PBEsol+D3 gives Ag4Br3Cl (Pm-3m) a theoretical electronic band gap of 0.39 eV.